Calculated properties

amorphous InGaZnO4 of low density (5.53 g/cm³), In atom (bonded to 5 O and 1 H; to 6 O without the defect; 2.03 Å from the defect) at an O vacancy holding one H (charge +1; as H on metal; the missing O was bonded to 3 In and 1 Ga; nearest metals Ga at 1.9 Å, In at 2.3 Å, In at 2.4 Å, In at 2.5 Å and In at 3.0 Å) by HSE06 on r²SCAN geometries (remark: such values missed their lab check, which had only other elements; a learned potential made the glass) -> quadrupole coupling constant C_Q of ¹¹⁵In 160 MHz